First-principles data

Task: estimate the transition-state theory on ωB97M-V//r²SCAN+rVV10 result for (cyclopentadienyl)trimethoxohafnium adsorbed on a full inhibitor layer of aniline (bound by aniline + OH* → C6H6N* + H2O; 4.2 per nm²), less one molecule per cell, on a-HfO2 with an OH site density of 6.7 sites/nm² (1.19 nm² cell, gas at 10 Pa) (remark: not checked against measurements; it binds more strongly between the inhibitors; one patch of a glass that a learned potential made; rates may be too high at low temperature; with estimated vibrations).
Answer: log10(equilibrium coverage) of the molecularly adsorbed species at 250 °C, as a fraction of sites and with reactions neglected -4.4

Task: estimate the transition-state theory on optB88-vdW//r²SCAN+rVV10 result for bis(cyclopentadienyl)dimethylhafnium adsorbed on a full inhibitor layer of aniline (bound by aniline → C6H6N* + ½ H2; 5.4 per nm²), less one molecule per cell, on bare Cu(111) (1.48 nm² cell, gas at 10 Pa) (remark: not checked against measurements; with estimated vibrations).
Answer: log10(equilibrium coverage) of the molecularly adsorbed species at 250 °C, as a fraction of sites and with reactions neglected -7.5

Task: estimate the transition-state theory on r²SCAN+rVV10 result for tetrakis(dimethylamido)hafnium adsorbed on a full inhibitor layer of CF3C2H4SH (bound by CF3C2H4SH → C3H4SF3* + ½ H2; 5.7 per nm²) on clean Ru(0001) surface (1.57 nm² cell, gas at 10 Pa) (remark: not checked against measurements; with estimated vibrations).
Answer: log10(equilibrium coverage) of the molecularly adsorbed species at 250 °C, as a fraction of sites and with reactions neglected -10.9

Task: estimate the transition-state theory on optB88-vdW//r²SCAN+rVV10 result for bis(ethylcyclopentadienyl)ruthenium adsorbed on a full inhibitor layer of 2,2,6,6-tetramethyl-3,5-heptanedione (enol) (bound by Hthd → C11H19O2* + ½ H2; 1.7 per nm²), less one molecule per cell, on bare TiN(100) (1.78 nm² cell, gas at 10 Pa) (remark: not checked against measurements; with estimated vibrations).
Answer: log10(equilibrium coverage) of the molecularly adsorbed species at 250 °C, as a fraction of sites and with reactions neglected -0.4

Task: estimate the transition-state theory on r²SCAN+rVV10 result for H2 adsorbed on Cu2O(100) with 5.6 bridging OH per nm² (a model of copper's native oxide), carrying the product of CoCp(CO)2 → C7H4CoO2* + H* (by C-H scission) (1.43 nm² cell, gas at 10 Pa) (remark: not checked against measurements; the precursor's own reaction is doubtful).
Answer: log10(equilibrium coverage) of the molecularly adsorbed species at 250 °C, as a fraction of sites and with reactions neglected -7.9

Q: What does transition-state theory on r²SCAN+rVV10 give for (2,4-dimethylpentadienyl)(ethylcyclopentadienyl)ruthenium adsorbed on bare Pt(111) (1.07 nm² cell, gas at 10 Pa) (remark: its electronic state is in doubt; the adsorbed molecule has a nearly broken bond)?
A: The log10(equilibrium coverage) of the molecularly adsorbed species at 250 °C, as a fraction of sites and with reactions neglected is 0.0.

Task: estimate the transition-state theory on optB88-vdW//r²SCAN+rVV10 result for H2O adsorbed on a full inhibitor layer of bis(dimethylamino)dimethylsilane (bound by SiMe2(NMe2)2 + H* → SiC4H12N* + C2H7N; 2.0 per nm²) on amorphous MoO3 with 4.1 OH/nm² (model of the native oxide on Mo) (1.46 nm² cell, gas at 10 Pa) (remark: r2SCAN+rVV10 missed its lab check on layers' densities and losses; one patch of a glass that a learned potential made).
Answer: log10(equilibrium coverage) of the molecularly adsorbed species at 250 °C, as a fraction of sites and with reactions neglected -4.8

Q: What does transition-state theory on optB88-vdW//r²SCAN+rVV10 give for bis(ethylcyclopentadienyl)ruthenium adsorbed on a full inhibitor layer of (3-aminopropyl)triethoxysilane (bound by APTES → SiC9H22NO3* + H*; 1.7 per nm²), less one molecule per cell, on amorphous Si3N4 surface with 4.3 NH2 nm⁻² and 4.3 NH nm⁻² (1.16 nm² cell, gas at 10 Pa) (remark: not checked against measurements; one patch of a glass that a learned potential made; the slab has a lower form; with estimated vibrations)?
A: The log10(equilibrium coverage) of the molecularly adsorbed species at 250 °C, as a fraction of sites and with reactions neglected is -0.7.